Computed values

Task: estimate the r2SCAN+rVV10 result for TeS in P3221.
Answer: shear modulus 11 GPa and E-modulus 28 GPa

Q: What does r2SCAN give for Ni4GeSi in P21/m (slab: large) (remark: −0.68 eV on another face)?
A: The energy of hydrogen adsorption with the regularized-restored SCAN (r²SCAN) functional is -0.41 eV.

Q: What does r2SCAN give for helium at an interstitial site in Al2TiO5 (aluminum titanate) in Amm2?
A: The He binding energy (one added atom) is -0.59 eV, the ΔV on adding one He atom is 1.4 Å^3 and the net cell magnetic moment change ΔM for one added He atom is 0.00 μ_B.

Q: What does HSE06 give for stibioclaudetite (SbAsO3) in P21/c?
A: The calculated Eg is 4.54 eV.